Simulation summary

[r2SCAN+U] TiTaVO₆ (I4₁md, tetragonal) (remark: without scattering by spins): mean lattice thermal conductivity with one isotope of each element at 300 K by the Boltzmann equation in r2SCAN+U = 3.55 W/(m K)
[r2SCAN+U] vanadium(II) fluoride (Pmn2₁, orthorhombic), temperature: 300 (remark: without scattering by spins): mean lattice thermal conductivity with one isotope of each element at 300 K by the Boltzmann equation in r2SCAN+U = 7.97 W/(m K)